## Li2Cr2(PO4)3 [P-1]
r²SCAN+rVV10 results
formation enthalpy: -2.4 eV/atom

## BeNi3Sc2 [R-3m, rhombohedral]
DFT (r2SCAN) results
formation enthalpy: -0.5 eV/atom

## AsSnTe3 [R3m, rhombohedral]
DFT (r2SCAN) results
formation enthalpy: -0.1 eV/atom

## CaK2O6P2 [C2/m, monoclinic]
DFT (r2SCAN) results
formation enthalpy: -2.7 eV/atom